1. MoPdZr2 (space group P4/mmm): r2SCAN imaginary part of the dielectric constant due to interband transitions at 0.5 eV 68, imaginary part of the dielectric constant due to interband transitions at 0.75 eV 58, imaginary part of the dielectric constant due to interband transitions at 1 eV 49, imaginary part of the dielectric constant due to interband transitions at 1.25 eV 33, imaginary part of the dielectric constant due to interband transitions at 1.5 eV 26, imaginary part of the dielectric constant due to interband transitions at 2 eV 24
2. F6InV (space group P-31c): r2SCAN+U fluorine 2p occupation number per atom 5.6, normalized first moment of the occupied F 2p projected density of states about the VBM -4.59 eV
3. LaCuAl3 (space group I-4m2): r2SCAN real part of the dielectric function at 633 nm 3.4, Im(ε) at 633 nm 24
4. Ag2AuCu2Zn2 (space group C2/m): r2SCAN minimum copper–zinc bond distance d_min 2.55 Å, minimum silver–zinc bond distance d_min 2.66 Å, minimum gold–zinc bond distance d_min 2.71 Å